{"compound": "Au", "space_group": "Fm-3m", "system": "(311) surface, 11.1 Å film", "measured": "Au (Fm-3m): mean surface energy 1.39 J/m² (at the melting point)", "method": "PET-OMat-S (machine-learned potential)", "specific surface energy [J m-2]": 0.80}